Computed values

compound & symmetry & theory & shear modulus [GPa] & Young's modulus [GPa] \\
\hline
Pb8Ti8O23 & Pm & r2SCAN+U & 37 & 93 \\
FeV2O6 & C2/c & r2SCAN+U & 18 & 49 \\
CaTiTeO6 & P312, No. 149 & r²SCAN & 54 & 139 \\
wurtz-stannite Li2CdGeO4 & - & r²SCAN & 37 & 97 \\
CeZrF7 & P2_1, No. 4 & r2SCAN+rVV10 & 23 & 53 \\
InGaAlSb3 & Imm2, No. 44 & r2SCAN+rVV10 & 29 & 73 \\
Nb2OsB2 & P4/mnc, No. 128 & r²SCAN & 168 & 425 \\
ZrWN2 & Pnma & r²SCAN & 159 & 405 \\